Computed values

We ran HSE on Mo$_8$W$_2$NbTa (P$\bar{1}$) and found that its mean density of states in a window of roughly ±0.4 eV centred on E$_F$ is 0.383 states/eV per atom.
When ReWSSe$_3$ (Pmn2$_1$) is calculated with r²SCAN, the mean density of states in a window of roughly ±0.4 eV centred on E$_F$ is 0.361 states/eV per atom.
When VNi5 (Cmmm) is calculated with GGA-PBEsol, the mean density of states in a window of roughly ±0.4 eV centred on E$_F$ is 1.130 states/eV per atom and the max. Γ phonon freq. (computed cell) is 303.0 1/cm.
We ran WC on NiAs-type IrSn (P63/mmc) and found that its mean density of states in a window of roughly ±0.4 eV centred on E$_F$ is 0.455 states/eV per atom.
We ran HISS on InV$_3$ (P4/mmm) and found that its mean density of states in a window of roughly ±0.4 eV centred on E$_F$ is 0.475 states/eV per atom and its max. Γ phonon freq. (computed cell) is 316.9 1/cm.
We ran r²SCAN on InScCu2 (Immm) and found that its mean density of states in a window of roughly ±0.4 eV centred on E$_F$ is 0.351 states/eV per atom and its max. Γ phonon freq. (computed cell) is 237.3 1/cm.
When VZn2Ga (C2/m) is calculated with r²SCAN, the mean density of states in a window of roughly ±0.4 eV centred on E$_F$ is 0.324 states/eV per atom.
When TiFe (R$\bar{3}$m) is calculated with GGA-PBEsol, the mean density of states in a window of roughly ±0.4 eV centred on E$_F$ is 0.469 states/eV per atom, the isotropic shear modulus μ (Hill approximation) is 102.7 GPa, the Young's modulus (Voigt–Reuss–Hill average) is 265.0 GPa, the max. Γ phonon freq. (computed cell) is 292.2 1/cm, the ν$_H$ is 0.290 and the longitudinal wave velocity of the polycrystalline aggregate is 7.061 km s⁻¹.